zinc-blende Sn0.5Si0.5 | WC | elastic Debye temperature 316.4 K
cubic SnRuBa2O6 in Fm-3m | MACE-MPA-0 (machine-learned potential) | elastic Debye temperature 433.1 K
ReMoWO9 in P3m1 | MACE-MPA-0 (machine-learned potential) | elastic Debye temperature 496.1 K
monoclinic ordered Ga0.5Al0.5As0.5Sb0.5 in Cm | PET-OMat-S (machine-learned potential) | elastic Debye temperature 293.6 K
rhombohedral ordered MgTe0.375S0.125Se0.5 in R-3m | PET-OMAD-S (machine-learned potential) | elastic Debye temperature 342.9 K
monoclinic AlInScBP4 in Cm | GGA-PBEsol | elastic Debye temperature 391.0 K
ScBiAlGaO6 in R3 | MACE-MPA-0 (machine-learned potential) | elastic Debye temperature 475.0 K
orthorhombic PbZn2Cd2GeO8 in Pmm2 | MACE-MPA-0+D3(BJ) (machine-learned potential) | elastic Debye temperature 342.3 K
monoclinic KH2OBr2Cl in Pc | MACE-MPA-0 (machine-learned potential) | elastic Debye temperature 111.7 K
cubic ordered Ba0.5Sr0.5Zr0.5Ti0.5O3 in F-43m | MACE-MPA-0+D3(BJ) (machine-learned potential) | elastic Debye temperature 567.4 K
CsKH6SnO6 in R3 | MACE-MPA-0 (machine-learned potential) | elastic Debye temperature 203.4 K
monoclinic Al2In2SiO8 in C2/m | SevenNet-0 (machine-learned potential) | elastic Debye temperature 523.1 K
orthorhombic Hf4Zn2CaSnO12 in Immm | SevenNet-l3i5 (machine-learned potential) | elastic Debye temperature 445.8 K
tetragonal ordered Mg0.5Cd0.5GeP2 in I-4 | MACE-MPA-0+D3(BJ) (machine-learned potential) | elastic Debye temperature 294.1 K
LaScTa2O8 in C2 | LDA | elastic Debye temperature 389.1 K
monoclinic Pd2NiSb4 in Cm | SevenNet-0 (machine-learned potential) | elastic Debye temperature 109.2 K